DFT results

| Formula | Symmetry | Case | Theory | Remark | Result |
|---|---|---|---|---|---|
| boron nitride | F-43m, cubic | V_B defect, lowest-energy configuration for each charge state | DD-r2SCAN | not checked against measurements | ε(-/2-) − Ev 3.26 eV; ∂(ε(-1/-2) − E_VBM)/∂P 5 meV/GPa; pressure coefficient of the (-1/-2) transition level relative to the conduction band, as depth below the CBM -2 meV/GPa |
| adsorbed RhCl(PF3)2 on Rh(111) with preadsorbed Cl at 2.5 atoms/nm² | - | simulation cell of 1.57 nm² in the surface plane | RPBE//rev-vdW-DF2 | the same calculation in rev-vdW-DF2 missed its lab check on clean surfaces; it may split as it lands | chemisorption or physisorption energy (negative if bound) -1.48 eV; change in adsorption energy relative to the clean surface (positive = weaker binding) 0.00 eV |
| sulfur–hafnium neutral-atom pair in isolation | - | lowest electronic state found, classical scattering, repulsive part of the potential, vs. center-of-mass energy | scalar-relativistic CCSD(T) | not checked against measurements; less sure, as one determinant describes the pair poorly | momentum-transfer cross section at 100 eV 4.05 Å²; momentum-transfer cross section at 300 eV 2.49 Å²; momentum-transfer cross section at 1000 eV 1.30 Å² |
| amorphous SiO2 with 4.1 OH per nm² | - | reaction [C4H9O3P]H* + Hf(OtBu)4 → [C4H9O3P]Hf(OtBu)3* + tBuOH (Hf(OtBu)4 = tetrakis(tert-butoxo)hafnium) at a full inhibitor layer of butylphosphonic acid (bound by BuPO3H2 + OH* → PC4H10O3* + H2O; 3.4 per nm²), less one molecule per cell,, 1.45 nm² cell | optB88-vdW//r2SCAN+rVV10 | not checked against measurements; a chelated product may be lower; one patch of a glass that a learned potential made; the slab has a lower form | reaction energy to the adsorbed products, relative to the separated reactants -2.50 eV; energy of the separated products relative to the separated reactants -1.57 eV |
| reaction CH2BrI⁺(g, rearranged) → CHBrI(g) + H⁺(g) | - | - | ωB97M-V//ωB97X-D3(BJ) | not checked against measurements | E_diss at 0 K 8.10 eV |
| perovskite BaTiO3 with 1 Ti replaced by Hf in a supercell of 8 formula units | - | SG R3m, σij = 0 | HSE06 on r2SCAN+rVV10 geometries | not checked against measurements | calculated band-gap energy 3.99 eV |
| wurtzite InN | P63mc | Sb on In's site | HSE06 + a hydrogenic model with r2SCAN's band mass | an unsure finite-size correction; this method missed its lab check | ε(2+/+) − Ev 0.66 eV; Ec − ε(2+/+) 0.02 eV; ε(+/0) − Ev 0.68 eV; Ec − ε(+/0) 0.00 eV |
| amorphous organosilicate dielectric (SiCOH) averaging 0.67 methyl groups per silicon atom (simulated as Si27C18O45H54) | - | reaction Si-CH3 + H2 → Si-H + CH4 of one molecule with one Si-CH3 bond, molecule alongside one representative 1.83 Å linkage but not yet reacted, for attack on Si (linked to 3 O, 1 C) with C leaving (linked to 3 H, 1 Si, at 109°/111°/112° to the bond) | r2SCAN+rVV10 | the glass is a bond-switching model | distance of the departing carbon atom from the attacked silicon atom 1.83 Å; Si···H separation of the attacked centre and the guest molecule's attacking atom 5.96 Å; H–H separation between the attacking and transferring atoms of the molecule 0.74 Å; r(leaving C···transferred H) 5.06 Å |
| V_N near the interfaces of Si3N4 on polar-terminated Al0.25Ga0.75N | - | 3.3 Å into the Al0.25Ga0.75N from interface 2, the N face, (000-1), of Al0.25Ga0.75N against Si3N4, at a site bonded to 1 Al + 3 Ga, Fermi level at the VBM of Al0.25Ga0.75N, against N2 molecules | r2SCAN meta-GGA | one site in one model; not checked against measurements | formation energy (q = +2) 1.46 eV; formation energy (q = +1) 1.75 eV; formation energy (q = 0) 4.35 eV; formation energy (q = -1) 6.45 eV |
| the gas-phase dissociative electron attachment e⁻ + ZnH(OiPr) → Zn(OiPr) + H⁻ | - | - | r2SCAN-D4//ωB97X-D3(BJ) | not checked against measurements | Eth (thermochemical, 0 K) 2.67 eV |
| conversion of [MoO2(C2O4)(H2O)2] to [MoO2(C2HO4)2(H2O)2] by uptake of one C2H2O4 molecule in water | - | ligand, in any protonation state: oxalate | ωB97M-V/C-PCM//B3LYP-D4 with no outer waters | not checked against measurements, and ωB97M-V/SMD's mean absolute error on binding constants is 8.1 log units | decimal logarithm of the equilibrium constant K at 25 °C -2.9 |
| amorphous ternary oxide containing gallium and zinc in a mole ratio of 5 to 1 | - | Ga atom (bonded to 4 O; to 5 O without the defect; 3.00 Å from the defect) at interstitial H (charge -1; as H on metal; nearest metals Ga at 1.6 Å, Ga at 2.5 Å, Ga at 2.8 Å, Ga at 3.0 Å and Ga at 3.3 Å) | HSE06 on r2SCAN geometries | such values missed their lab check; a learned potential made the glass; usually not the lowest form at this charge | ⁷¹Ga quadrupolar coupling constant C_Q 18.4 MHz |
| polar orthorhombic HfO2 (space group 29) with cation-site Ca at 3.12% and compensating O vacancies on 1.56% of the O sublattice | - | biaxially strained (-3%) (111) film, single Hf31CaO63 SQS, coherent polarization reversal, O-crossing path through Pbcm (cation planes traversed) | DFT (PBEsol) | not checked against measurements | switching barrier Eb 138.3 meV per formula unit; energy of the switched state referenced to the as-built state, dopants staying on the same sites 0.8 meV per formula unit; half the switched polarization along c 64.8 μC/cm2 |
| a free-standing (100) film of 8 cation layers cut from tetragonal (P42/nmc) Hf0.5Zr0.5O2 | - | indexed on a 3.6 × 3.6 × 5.2 Å cell, Hf and Zr in alternate planes, at +3% biaxial strain, bare | r2SCAN+rVV10 | not checked against measurements; it may have no barrier to the lower form; only metastable; the k-mesh can miss a band edge | E_vac − E_CBM(bulk) averaged over both faces 2.23 eV |
| F substituting for P in free-standing puckered monolayer black phosphorus | - | - | HSE06 hybrid DFT | - | favored charge state with the Fermi energy at the gap centre 0.00 e; lone stable charge state 0.00 e |
| gas-phase reaction ZnMe(CH2SiMe3) → ZnMe + CH2SiMe3 | - | - | CCSD(T)//PBE0-D3(BJ) | the same calculation in ωB97M-V missed its lab check | bond-breaking enthalpy at 298 K 327.6 kJ/mol |
| InAs (space group F-43m) doped with 5.6×10²⁰ cm⁻³ Te occupying 3.12% of the As sublattice | - | periodic dopant array, charge state q = 0, cell fixed to the undoped r2SCAN+rVV10 lattice, no SOC | r2SCAN meta-GGA | the same calculation in HSE06 missed its lab check | calculated band-gap change ΔEg for jellium electron doping of the pure host to the same carrier concentration -0.008 eV |
| freestanding (101)-oriented ZrO2 thin film 8 cation layers thick, cut from the ferroelectric orthorhombic Pca2_1 phase | - | biaxially strained by -3%, positive and negative faces capped with OH⁻ and H⁺ respectively, 1 of each per 35 Å² cell, polar axis [001] | r2SCAN+rVV10 | not checked against measurements | in-plane normal stress of the equally strained bulk along the 4.91 Å lattice vector (positive in tension) -12.82 GPa; in-plane stress perpendicular to the 4.91 Å cell edge in the bulk crystal at the same strain (tensile positive) -12.34 GPa; magnitude of the in-plane shear component of the bulk stress tensor at the same strain (x along the 4.91 Å cell vector) 0.06 GPa; surface excess stress parallel to the cell edge of length 4.91 Å (positive values indicate tension) 1.82 N/m; in-plane surface stress normal to the 4.91 Å lattice vector (positive = tensile) 5.19 N/m; absolute shear surface stress along the 4.91 Å lattice vector 1.24 N/m |
| non-crystalline In–Ga–Zn oxide with [In]:[Ga]:[Zn] = 2:2:1 | - | O atom (bonded to 1 In, 1 Ga and 2 Zn; 3.81 Å from the defect) at interstitial H (charge -1; as H on metal; nearest metals Ga at 1.7 Å, Zn at 1.8 Å, Zn at 2.7 Å, Ga at 3.0 Å and Ga at 3.1 Å) | HSE06 on r2SCAN geometries | such values missed their lab check; a learned potential made the glass; usually not the lowest form at this charge | oxygen-17 quadrupolar coupling C_Q 4.74 MHz |
| O_i in a-In-Ga-Zn-O (In:Ga:Zn = 1:1:4) | - | at a site where it rests at charge 0 as a peroxide ion, with O bonded to Zn at 1.94 Å, Zn at 2.02 Å, Zn at 2.26 Å, and O bonded to In at 2.11 Å, In at 2.19 Å | DD-PBE0 | a learned potential made the glass; not checked against measurements, and a related check on crystals missed; a single hole may be bound too weakly; one site in one model | Ec − ε(0/-) 0.22 eV; Ec − ε(-/2-) 2.05 eV; ε(0/-) − Ev 3.04 eV; ε(-/2-) − Ev 1.21 eV |
| molybdenum | Im-3m, cubic | Ir_Mo at the unstable stacking fault along the 1/2[11-1] slip path on (112) | PBEsol on r2SCAN geometries | not checked against measurements | ΔE_seg (site adjacent to the fault plane, nearest position, negative = segregation favored) -0.910 eV |
| a-Al2O3 with an OH site density of 7.2 sites/nm² | - | reaction C6H5S* + H2 → PhSH + H* at a full inhibitor layer of benzenethiol (bound by PhSH + OH* → C6H5S* + H2O; 2.7 per nm²), lateral cell area: 1.11 nm² | optB88-vdW//r2SCAN+rVV10 | r2SCAN+rVV10 missed its lab check on layers' densities and losses; a higher saddle may lie on the way; one patch of a glass that a learned potential made; the reference surface relaxed to a lower form; the slab has a lower form | transition-state energy relative to the separated reactants 1.33 eV |
| gaseous RhH(PF3)4 | - | partial pressure 10 Pa in 100 Pa of N2 | unimolecular rate theory on PBE0-D3(BJ) | the same calculation in ωB97M-V missed its lab check on main-group rates | log₁₀ k_uni,tot (s⁻¹), upper bound for one-step decomposition at T = 100 °C 1.7; log₁₀ k_uni,tot (s⁻¹), upper bound for one-step decomposition at T = 200 °C 5.5; log₁₀ k_uni,tot (s⁻¹), upper bound for one-step decomposition at T = 300 °C 6.5; log₁₀ k_uni,tot (s⁻¹), upper bound for one-step decomposition at T = 400 °C 6.7; T(k_tot,upper = 0.01 s⁻¹) for one-step unimolecular decomposition 40 °C |
| ZnO (wurtzite), Mg content 33.3% of cation sites | - | single-domain (0001) epitaxial film, +2% biaxial strain, alloy modeled by one Zn32Mg16O48 SQS | r2SCAN meta-GGA | not checked against measurements | piezoelectric coefficient e33 1.80 C/m2; piezoelectric coefficient e31 -0.53 C/m2; piezoelectric coefficient e15 -0.37 C/m2; effective piezoelectric stress coefficient e31,f of a clamped film -1.76 C/m2 |
| O_i in a-In-Ga-Zn-O (In:Ga:Zn = 3:2:1) | - | site hosting a peroxo group at defect charge 0, one O bound to two In (2.13, 2.27 Å) and the other to three In (2.23, 2.25, 2.34 Å) | HSE06 (relaxed in HSE06) | a learned potential made the glass; not checked against measurements, and a related check on crystals missed; one site in one model | effective U of the defect -0.65 eV |
| amorphous Ga-Zn oxide (Ga:Zn = 1:1) | - | Zn atom (bonded to 4 O; 3.26 Å from the defect) at interstitial H (charge -1; as H on metal; nearest metals Ga at 1.6 Å, Zn at 2.4 Å, Ga at 3.0 Å, Ga at 3.2 Å and Zn at 3.3 Å) | LAK on r2SCAN geometries | such values missed their lab check; a learned potential made the glass; usually not the lowest form at this charge | ⁶⁷Zn quadrupole coupling constant (C_Q) 19.4 MHz |
| IrI3 → IrI2 + I (gas phase) | - | - | r2SCAN-D4//ωB97X-D3(BJ) | not checked against measurements; includes a large, rough spin-orbit shift; a ground state's spin is unsure | BDE(0 K) 1.49 eV |
| non-crystalline In–Ga–Zn oxide with [In]:[Ga]:[Zn] = 2:1:2 | - | Zn atom (bonded to 4 O; 3.30 Å from the defect) at an O vacancy (charge 0; the missing O was bonded to 1 In and 2 Ga; nearest metals Ga at 1.6 Å, Ga at 1.6 Å, In at 2.7 Å, Ga at 3.2 Å and Zn at 3.3 Å) | r2SCAN meta-GGA | such values missed their lab check; a learned potential made the glass; the sign means little, as η is near 1 | ⁶⁷Zn quadrupole coupling constant (C_Q) -18.1 MHz; η (EFG) 0.95 |
| bare (100) face of TiN | - | ethanol adsorbed, lateral cell area: 1.16 nm² | RPBE//r2SCAN+rVV10 | not checked against measurements | molecular adsorption energy (negative if bound) -0.06 eV |
| Ta5N6 | P63/mcm | interstitial Al | PBEsol on r2SCAN geometries | not checked against measurements | solution energy of Al relative to bulk Al 0.61 eV |
| CH3CHCHC(CH3)O adsorbed on Si-terminated CoSi2(111) | - | - | RPBE//rev-vdW-DF2 | the same calculation in rev-vdW-DF2 missed its lab check | chemisorption or physisorption energy (negative if bound) -0.24 eV; reaction energy to form it from the gases CH4, H2O and H2 5.73 eV |
| ZnTe | F-43m | Sn on Zn's site | DD-RSH-CAM | - | d_min(Sn–Te), q = +2 2.77 Å; off-center displacement of Sn (charge state +2) 0.06 Å; d_min(Sn–Te), q = +1 2.85 Å; off-center displacement of Sn (charge state +1) 0.02 Å; d_min(Sn–Te), q = 0 2.87 Å; off-center displacement of Sn (charge state 0) 1.76 Å |